BeP2 [P21/c], (001) surface, 10.3 Å film by HSEsol -> theoretical smallest direct gap 0.904 eV